Computed values

At the r²SCAN+rVV10 level, free-standing monolayer 1T-PtSe2 with one Pt vacancy and one adsorbed Sc atom (remark: this method missed its lab check; may not be converged; the atom pulls one of the sheet's from its place; a much deeper state that heals the lattice may be missing) shows a depth of the deepest binding site below the free-atom energy (positive if bound) of 10.29 eV, a most favourable site energy per Sc atom relative to bulk Sc of -6.09 eV and a ΔE at the most stable site, relative to an adatom on the defect-free sheet of -5.83 eV.
According to DFT (PBEsol), amorphous Ta36Al54C10 (melt-quenched) (remark: a learned potential made the glass) has a density d of 8.52 g cm⁻³.
According to DFT (r2SCAN), a Zn atom (bonded to 4 O at 1.95 to 2.05 Å) in amorphous In-Ga-Zn oxide (In:Ga:Zn = 1:1:2) (defect-free, quenched sample 8) (remark: such values missed their lab check; a learned potential made the glass) has a zinc-67 quadrupolar coupling C_Q of -20.1 MHz and a quadrupolar asymmetry parameter ηQ of 0.43.
At the HSE06 ΔSCF on r²SCAN geometries level, barium replacing hafnium next to titanium replacing hafnium in monoclinic hafnium oxide (charge -2, atom: O with 1 Ti at 1.76 Å, 1 Hf at 2.11 Å and 1 Ba at 2.43 Å, 1.8 Å from the defect) (remark: such values missed their lab check) shows an O 1s core-level shift relative to the same site in the perfect crystal of -0.51 eV and an O 1s core-level binding energy shift relative to the average over O sites in the perfect crystal of -0.77 eV.
According to TASK on r²SCAN geometries, GaAlAs2 (space group P-4m2) with 12.5% of the Al atoms replaced by Zn (1.4×10²¹ cm⁻³) (ordered alloy, periodic array of neutral dopants, at the undoped r2SCAN lattice, no spin-orbit coupling) (remark: the same calculation in HSE06 missed its lab check) has a rigid-band m*_opt of the dopant-free host at matched hole concentration of 0.503 mₑ and an unscreened plasma energy Ep for an equal density of holes in the frozen band structure of the undoped crystal of 1.94 eV.
According to RPBE on r²SCAN geometries, Ga at an Ta site in a-Ta4N (mean over sites) (remark: not checked against measurements; a learned potential made the glass) has a formation energy of the substitutional atom, bulk Ga and Ta references of 0.55 eV.
According to ωB97M-V/SMD//B3LYP-D4, the aqueous cleavage of the Sn-O bond of Sn(OH)3-OSn(OH)3 (a cluster model of SnO2) by HF2⁻ (4 further explicit waters, etchant at 1 mol/L, a path on which the metal first binds the new group) (remark: this method missed its lab check; includes the metal's uptake of water; the metal may hold too few waters; forms with a further bridge, which can be much lower, were left out) has an electronic energy of the entrance-channel complex relative to the separated-reactant asymptote of -185.9 kJ/mol, an electronic energy of TS1 (Sn–F bond formation and H transfer) relative to the separated reactants of -146.7 kJ/mol, a ΔE_elec(separated reactants → IM1, bond unbroken, new metal-bound group other than H2O) of -212.4 kJ/mol, an electronic energy of transition state 2 with respect to the isolated reactants, Sn-F formation and H transfer of -179.1 kJ/mol, a relative electronic energy of intermediate 2 with the bond uncleaved and a new ligand other than water at the metal center (separated reactants = 0) of -243.8 kJ/mol and an electronic energy of TS3 (Sn-O bond cleavage) relative to the separated reactants of -189.6 kJ/mol.
At the binary-encounter-Bethe (BEB) theory on G0W0 levels//ωB97X-D3(BJ) level, gaseous MgCpPh (name: (cyclopentadienyl)(phenyl)magnesium) (remark: not checked against measurements) shows an energy of the electron-impact ionisation cross-section maximum of 68 eV.
According to rev-vdW-DF2, substitutional Pd on one Si site 4.5 Å below the Si-terminated IrSi(011) surface (axes b < a < c) (remark: this method missed its lab check on pure metals; a whole plane shifted sideways, so it may depend on the slab's size) has a substitutional formation energy E_form (Pd supplied by solid palladium, Si removed to solid silicon) of 3.02 eV.
According to r²SCAN+rVV10, antipolar o-HfO2 (Pbca) with 6.25% of cation sites occupied by Sc and 6.25% by P (stress-free, one quasi-random Hf28Sc2P2O64 cell) (remark: not checked against measurements) has a ΔE relative to the polar Pca2_1 phase of 6.1 meV per formula unit.
According to r²SCAN+rVV10, a bilayer of α-In2Se3-type Al2Se3 (fourfold side down) midway between AbBcA BaAcB and AbBcA CbBaC stacking (sites lettered from the bottom, anions in capitals) (remark: not checked against measurements; rough, as the gap is nearly or fully closed) has a relative stacking energy, referenced to AbBcA BaAcB of 14.47 meV per unit cell, a d_int (distance between the layers' facing atomic planes) of 3.472 angstrom and an electrostatic potential difference (vacuum above minus vacuum below) of -3817.7 mV.
According to PBEsol at r²SCAN's lattice, calcium replacing gallium next to phosphorus replacing nitrogen in α-gallium nitride (charge 0, C3v symmetry, local vibrational mode: the highest of 2, 2-fold degenerate, in a phonon gap) (remark: its lab check passed, but had no case like this) has a ν_harm of 449 1/cm.